formula; theory; remark; energy relative to the I-43m structure [meV/atom]
hexagonal diamond Si; DFT-LDA; -; -90.14
bct In; MACE-MPA-0 (machine-learned potential); doubtful; -13.11